Computed values

crystal & case & theory & remark & result \\
\hline
F-loss channel forming NbOF⁻ in DEA to gaseous NbOF$_2$ & - & r2SCAN-D4//ωB97X-D3(BJ) & not checked against measurements; a ground state's spin is unsure & thermodynamic threshold energy at 0 K 5.01 eV \\
amorphous Al$_2$O$_3$ with 7.2 OH/nm² & reaction SiHCl3 → SiHCl2* + Cl*, simulation cell cross-section 1.11 nm² & r2SCAN+rVV10 & a product has no bond to the surface, and might desorb; one patch of a glass that a learned potential made; other bonds change too; the slab has a lower form & newly formed Si-O bond length in the product 1.59 Å; newly formed Cl-Al bond length in the product 2.67 Å \\
gaseous BMe2I⁻ & doublet, anion of: iododimethylborane & ωB97X-D3(BJ) & the ion is at best metastable & zero point energy (ZPE) 2.074 eV \\
initial complex formed between Ru(CO)$_3$ and HI in the gas phase before the oxidative-addition step that yields RuHI(CO)$_3$ & multiplicity = 1 & PW6B95-D3(BJ)//ωB97X-D3(BJ) & not checked against measurements & relative enthalpy at 298 K (vs. separated reactants) -86.1 kJ/mol \\